Within CHGNet 0.3.0 (machine-learned potential), CuPt-ordered Ga0.5Al0.5As (-1.5% [0001] uniaxial strain) is found to have an atomic volume of 24 Å³ per atom. Within PBEsol, Ni2ZnO4 spinel is found to have an atomic volume of 10 Å³ per atom.